Calculated properties

- Ba:Hf0.5Zr0.5O2 in the antipolar Pbca phase, 3.12 cation% Ba, with compensating V_O on 1.56% of O sites, polar-phase (001) in-plane lattice, ε_∥ = +1%, this phase in its lowest-energy epitaxial orientation, single quasirandom Zr16Hf15BaO63 supercell: DFT (LDA) (remark: not checked against measurements) computed VBM–CBM gap (counting any defect levels) 3.86 eV